formula, system, method, remark, result
neutral B atom interacting with a neutral Sn atom in vacuum, "lowest-energy state found, ratio of the interatomic potential to the unscreened nuclear repulsion", scalar-relativistic r2SCAN, not checked against measurements, screening function (0.9 Å apart) 0.0180; screening function (1 Å apart) 0.0129; screening function (1.1 Å apart) 0.00932; screening function (1.2 Å apart) 0.00658; screening function (1.3 Å apart) 0.00447; screening function (1.4 Å apart) 0.00282
neutral He atom interacting with a neutral Ar atom in vacuum, "lowest-energy state found, ratio of the interatomic potential to the unscreened nuclear repulsion", scalar-relativistic r2SCAN, this method missed its lab check on noble gases' repulsion below 80 eV, screening function (0.6 Å apart) 0.0894; screening function (0.7 Å apart) 0.0678; screening function (0.8 Å apart) 0.0551; screening function (0.9 Å apart) 0.0464; screening function (1 Å apart) 0.0382; screening function (1.1 Å apart) 0.0311
neutral S atom interacting with a neutral La atom in vacuum, "lowest-energy state found, ratio of the interatomic potential to the unscreened nuclear repulsion", scalar-relativistic r2SCAN, not checked against measurements, screening function (0.25 Å apart) 0.177; screening function (0.3 Å apart) 0.140; screening function (0.35 Å apart) 0.110; screening function (0.4 Å apart) 0.0880; screening function (0.45 Å apart) 0.0718; screening function (0.5 Å apart) 0.0596
neutral Mo atom interacting with a neutral Pt atom in vacuum, "lowest-energy state found, ratio of the interatomic potential to the unscreened nuclear repulsion", scalar-relativistic r2SCAN, "not checked against measurements; lacks spin-orbit coupling, which matters here", screening function (1.8 Å apart) 4.59e-05; screening function (2 Å apart) -9.38e-05; screening function (2.2 Å apart) -0.000144
an isolated pair of neutral C and Pt atoms, "lowest electronic state found, the interaction energy over the bare nuclei's repulsion", scalar-relativistic r2SCAN, "not checked against measurements; lacks spin-orbit coupling, which matters here", screening function (1.4 Å apart) -0.000787; screening function (1.5 Å apart) -0.00128
neutral Si atom interacting with a neutral Kr atom in vacuum, "lowest-energy state found, ratio of the interatomic potential to the unscreened nuclear repulsion", scalar-relativistic r2SCAN, not checked against measurements, screening function (0.5 Å apart) 0.0720; screening function (0.6 Å apart) 0.0490; screening function (0.7 Å apart) 0.0341; screening function (0.8 Å apart) 0.0250; screening function (0.9 Å apart) 0.0190; screening function (1 Å apart) 0.0146
neutral Cu atom interacting with a neutral Bi atom in vacuum, "lowest-energy state found, ratio of the interatomic potential to the unscreened nuclear repulsion", scalar-relativistic r2SCAN, not checked against measurements, screening function (0.8 Å apart) 0.0120; screening function (0.9 Å apart) 0.00835; screening function (1 Å apart) 0.00581
neutral Be atom interacting with a neutral Cr atom in vacuum, "lowest-energy state found, ratio of the interatomic potential to the unscreened nuclear repulsion", scalar-relativistic r2SCAN, not checked against measurements, screening function (2.2 Å apart) -0.00129